compound & space group & theory & remark & highest zone-center phonon frequency [cm-1] \\
\hline
BaBi2O6 & Fddd & DFT (PBEsol) & without LO-TO splitting & 572 \\
TiHf2NbC4 & R3m & PET-OMAD-S (machine-learned potential) & without LO-TO splitting & 698 \\
BaMnP2Se8 & P-3 & DFT (PBEsol) & without LO-TO splitting & 434 \\
ordered SrS0.8Se0.2 & C2/m & MACE-MPA-0 (machine-learned potential) & without LO-TO splitting & 221 \\